According to revPBE, a S-on-N substitution (SN) (next to 3 Ru and 3 Ti) in N3 Ru1 Ti1 Zr1 in P3m1, #156 (16.7% S) has a density of states N(E) averaged over approximately EF ± 0.4 eV of 0.354 states/eV per atom.

According to revPBE+D3(BJ), neutral antisite Cu on the Al sublattice (CuAl) (next to 6 Al and 6 Cu) in Al2 Cu1 in C2/m, #12 (36-atom cell) (remark: doubtful) has a density of states N(E) averaged over approximately EF ± 0.4 eV of 0.340 states/eV per atom.